Calculated properties

wurtzite GaN (P63mc), Ca on Ga's site next to interstitial F, charge -1, spin 1/2, about C1 symmetry, nucleus: Ca with 1 F at 2.19 Å and 4 N at 2.22 to 2.40 Å, part of the defect, 2.4 Å from the atom with the most spin | DD-PBE0 on HSE06 geometries (remark: the isotropic part lacks core polarization) | A_iso(⁴³Ca): -6.40 MHz | anisotropic ⁴³Ca hyperfine constant b (A∥ = a + 2b): -3.96 MHz
cubic yttrium(III) oxide (Ia-3, #206), Ca incorporated on the Y sublattice neighboring a missing O atom, charge 0, spin 1/2, on the Y site with 6 O at a mean 2.28 Å, about C1 symmetry, nucleus: Ca with 5 O at 2.27 to 2.36 Å, part of the defect, 4.22 Å from the atom with the most spin | HSE06 (remark: the isotropic part lacks core polarization) | A_iso(⁴³Ca): -20.4 MHz | anisotropic ⁴³Ca hyperfine constant b (A∥ = a + 2b): -2.36 MHz
wurtzite AlN (P63mc), Ca on Al's site next to Mg on Al's site, charge -1, spin 1/2, about Cs symmetry, nucleus: Ca with 5 N at 2.18 to 2.89 Å, part of the defect, 2.19 Å from the atom with the most spin | HSE06 (remark: the isotropic part lacks core polarization) | A_iso(⁴³Ca): -20.9 MHz | anisotropic ⁴³Ca hyperfine constant b (A∥ = a + 2b): -8.44 MHz
sapphire (aluminium oxide), C incorporated on the Al sublattice neighboring Ca incorporated on the Al sublattice, charge -1, spin 1/2, about C1 symmetry, nucleus: Ca with 6 O at 2.06 to 2.37 Å, part of the defect, 3.18 Å from the atom with the most spin | r2SCAN on HSE06 geometries (remark: the isotropic part lacks core polarization) | A_iso(⁴³Ca): -1.61 MHz | anisotropic ⁴³Ca hyperfine constant b (A∥ = a + 2b): -0.35 MHz